Computed values

| Formula | Symmetry | Case | Method | Remark | Result |
|---|---|---|---|---|---|
| amorphous InGaZnO4 with a low mass density of 5.24 g cm⁻³ | - | Zn atom (bonded to 3 O; 2.88 Å from the defect) at interstitial H (charge +1; as a hydroxyl; nearest metals Ga at 2.4 Å, Zn at 2.7 Å, Zn at 2.9 Å, Zn at 2.9 Å and Ga at 3.1 Å) | LAK on r2SCAN geometries | such values missed their lab check; a learned potential made the glass | electric quadrupole interaction constant C_Q(⁶⁷Zn) 47.0 MHz |
| HfO2 | P4_2/nmc | interstitial C, in the growth that favours it most, with chemical potentials relative to the elements of 0 eV for C | r2SCAN with HSE06 band edges | a lower state may be missing; not checked against measurements | ΔEf(q = +4) with the Fermi energy at the VBM -8.45 eV; ΔEf(q = +3) with the Fermi energy at the VBM -4.05 eV; ΔEf(q = +2) with the Fermi energy at the VBM -1.62 eV; ΔEf(q = +1) with the Fermi energy at the VBM 2.60 eV; ΔEf(q = 0) with the Fermi energy at the VBM 6.29 eV; E_form (EF at midgap) 4.28 eV |
| (33-62)[1-100] STGB in hcp Ru | - | - | RPBE | the same calculation in r2SCAN missed its lab check | grain boundary formation energy 1.756 J/m2 |
| paratellurite (TeO2) | - | B substituting for Te | DD-RSH-CAM | this charge state isn't settled | nearest-neighbor B-O distance (charge state +1) 1.32 angstrom; displacement of B from the lattice site in charge state +1 0.78 angstrom; nearest-neighbor B-O distance (charge state -1) 1.34 angstrom; displacement of B from the lattice site in charge state -1 1.34 angstrom; nearest-neighbor B-O distance (charge state -3) 1.36 angstrom; displacement of B from the lattice site in charge state -3 1.37 angstrom |
| non-crystalline SiO2 | - | one CO2 molecule, at one cell's lowest site, centred 3.04 Å from the nearest atom of the undisturbed glass, closest contact O to O 3.04 Å | PBE0-D3(BJ) on r2SCAN+rVV10 geometries | not checked against measurements; a learned potential made the glass | E_sol (vs. free gas, < 0 if bound) -0.52 eV |
| the reaction CCC(C)O* → CCO* + C2* on Mo(321) | - | - | r2SCAN+rVV10//rev-vdW-DF2 | the same calculation in rev-vdW-DF2 missed its lab check | activation energy from the adsorbed reactant 0.26 eV |
| Si(110) slab with H atoms on the remaining surface sites | - | cell's unreacted Si-H bonds (8, held in place) around the step SiH2Cl2(g) → SiHCl2* + H* (at two bonded surface atoms (bare Ge and bare Ge)), 1.3 nm² cell | PBEsol Born charges | not checked against measurements; rough, from few k-points | total integrated IR intensity of their stretching bands before the step (out-of-plane polarization) 58 km/mol |
| Cl/Cu(110) with 1.4 Cl atoms nm⁻² adsorbed on the originally clean surface | - | reaction Cl(g) → Cl(surface), 0.72 nm² cell | r2SCAN+rVV10 | this method missed its lab check | avg. reaction energy, zero to current coverage -3.85 eV |
| Cu2O(100) with a bridging OH density of 5.6 nm⁻², as a model of the native oxide on Cu | - | tetrakis(ethylmethylamido)hafnium adsorbed, 1.43 nm² cell | HSE06-D3(BJ)//r2SCAN+rVV10 | not checked against measurements | adsorption energy for molecular (undissociated) adsorption, negative if favorable -1.60 eV |
| gas-phase reaction NiCp(allyl) → NiCp + allyl | - | - | PBE0-D3(BJ) | not checked against measurements | bond dissociation enthalpy (BDE) at 298 K 286.1 kJ/mol; ΔrS(298 K, 1 bar) 196 J/(mol K) |
| paired Y_Hf and V_O at the 180° DW on (010) in o-HfO2 (Pca2_1) | - | with the tetragonal pattern reversed and the polar layers in register, which is locally Pbca, charge +1, defect at (0, 0, 0) and (0.25, -0.25, -0.25) of the non-polar parent's cell, 3-fold O site, one defect per 53 Å² of wall, wall moving with oxygen staying in its cation tetrahedron | PBEsol on r2SCAN+rVV10 geometries | not checked against measurements | barrier to domain-wall motion in the defect-free reference, same wall area 1.937 eV |
| AlN(0001) with three NH2 and one NH3 per four surface Al atoms | - | reaction N-H* + Hf(OtBu)4 → N-Hf(OtBu)3* + tBuOH (Hf(OtBu)4 = tetrakis(tert-butoxo)hafnium), 1.00 nm² cell, gas at 10 Pa | transition-state theory on HSE06-D3(BJ)//r2SCAN+rVV10 | r2SCAN+rVV10 missed its lab check on sticking probabilities; crowded by its periodic images; the polar slab has an unscreened field | Arrhenius activation energy of the reaction from the adsorbed state at 250 °C 1.13 eV; base-10 logarithm of the unimolecular rate constant from the adsorbed state in s⁻¹ at 250 °C -2.8; log10(k_−1/s⁻¹) for the reverse step at 250 °C 12.9; log10 of the reaction probability at 250 °C -11.9 |
| hydrogen adatom on oxygen-precovered rhodium (111) (6.0 × 10¹⁴ O atoms/cm²) | - | 1.01 nm² cell | RPBE//rev-vdW-DF2 | the same calculation in rev-vdW-DF2 missed its lab check on clean surfaces | formation energy relative to H2(g) -0.13 eV; shift in adsorption energy vs. the clean surface (positive if weaker) 0.24 eV |
| amorphous TiO2 with 4.1 OH per nm² | - | reaction O-H* + MoO2Cl2 → O-MoO2Cl* + HCl at a full inhibitor layer of butylphosphonic acid (bound by BuPO3H2 + OH* → PC4H10O3* + H2O; 3.4 per nm²), 1.46 nm² cell | r2SCAN+rVV10 | an unconfirmed saddle; one patch of a glass that a learned potential made | Bader atomic charge of the H atom taking part in the reaction, at the transition state 0.45 e; Bader atomic charge of the Mo atom taking part in the reaction, at the transition state 2.60 e; Bader atomic charge of the Cl atom taking part in the reaction, at the transition state -0.48 e |
| amorphous Zr2Al2O7 | - | reaction Al-O + H2O → Al-OH + H-O of one molecule with one Al-O bond, at one 1.75 Å bond picked for a low transition state, with the attacked Al bonded to 4 O, and the leaving O to 2 Al and 1 Zr at angles of 108° and 112° to the bond, in the product | r2SCAN+rVV10 | a learned potential made the glass; other bonds change too; the molecule falls apart with no barrier; the attacked bond doesn't fully break | interatomic distance from the attacked Al center to the leaving-group O 1.85 angstrom; internuclear distance r between the attacked aluminum and the oxygen of the attacking molecule 1.91 angstrom; separation of the migrating hydrogen from the molecule-derived oxygen 2.21 angstrom; r(leaving O···transferred H) 0.98 angstrom |
| near-interface Si dangling bond with two Si neighbours and one O neighbour in Al:HfO2/SiO2/Si(001) | - | 0.6 Å into the Si from interface 1, the upper (001) face of Si against SiO2 | hybrid DFT (HSE06) | one site in one model; one charge is only metastable; this method failed its lab check | E(0/-1) − EV, with EV of Si 1.20 eV; Ec − E(0/-1), Si -0.07 eV; 0/-1 CTL referenced to the VBM of amorphous SiO2 4.80 eV; Ec − E(0/-1), amorphous SiO2 2.67 eV; 0/-1 CTL referenced to the VBM of amorphous HfO2 4.56 eV; Ec − E(0/-1), amorphous HfO2 0.99 eV |
| the reaction SiIOC(CH3)(CHC(CH3)(O))* → SiOC(CH3)(CHC(CH3)(O))* + I* on Si-terminated IrSi(011) (axes b < a < c) | - | - | optB88-vdW//rev-vdW-DF2 | not checked against measurements | reaction energy at infinite separation of the adsorbed species 0.33 eV |
| amorphous Al2O3 | - | reaction Al-O + HCl → Al-Cl + H-O of one molecule with one Al-O bond, at one 1.76 Å bond picked for a low product, with the attacked Al bonded to 4 O, and the leaving O to 3 Al at angles of 97° and 128° to the bond | r2SCAN+rVV10 | this method missed its lab check on reaction energies; a learned potential made the glass; other bonds change too; the search is unsure in glasses with a metal; the molecule splits at another bond first; the attacked bond doesn't fully break | ΔE_rxn (vs. free molecule + empty glass, negative = favourable) -0.48 eV |
| gaseous GaClI⁺ | - | singlet, cation of: chloroiodogallium | ωB97X-D3(BJ) | - | Hirshfeld charge of the gallium atom 0.74 e; Hirshfeld charge of the chlorine atom 0.02 e; Hirshfeld charge of the iodine atom 0.24 e |